{"compound": "β-Si3N4(0001) surface with 6.0 NH2 and 6.0 NH groups per nm²", "system": "surface N atom (bonded to 2 H and Si, and to Hf of the adsorbate; donating an H bond to N; level with the adsorbate-free surface's top heavy atom; one of 2 alike) beside the adsorbed product of the step Hf-N-H* + TiCl4 → Hf-N-TiCl3* + HCl (earlier: HfCl4 binds at N-H and loses Cl as HCl, then NH3 replaces the grafted group's Cl with NH2, releasing HCl (three times)), surface concentration Γ = 0.67 nm⁻²", "method": "r2SCAN+rVV10", "remark": "the product may have lower forms", "shortest bond length N-H [Å]": 1.01, "longest bond length N-H [Å]": 1.02, "bond length N-Si [Å]": 1.76, "bond length N-Hf (to the adsorbate) [Å]": 2.45, "hydrogen-bond length from H to its acceptor (donated to N) [Å]": 1.94}
{"compound": "hydroxylated (-111) face of monoclinic-phase ZrO2 bearing 4.5 bridging OH groups per square nanometer", "system": "N atom (bonded to 2 H and C, and to Zr of the surface; donating an H bond to O) of intact adsorbed BuNH2, surface concentration Γ = 0.75 nm⁻²", "method": "r2SCAN+rVV10", "remark": "a bond of the surface opens", "shortest bond length N-H [Å]": 1.02, "longest bond length N-H [Å]": 1.03, "bond length N-C [Å]": 1.48, "bond length N-Zr (to the surface) [Å]": 2.40, "hydrogen-bond length from H to its acceptor (donated to O) [Å]": 1.89, "height above the adsorbate-free surface's top heavy atom [Å]": 1.0}